Simulation summary

## titanium aluminum carbide 312 MAX phase
r2SCAN meta-GGA results
atomic volume: 12.7 Å³/atom